Calculated properties

tetragonal La2NiGaSb4 (space group P-4m2, tetragonal) by DFT-r2SCAN → volume 25 Å³ per atom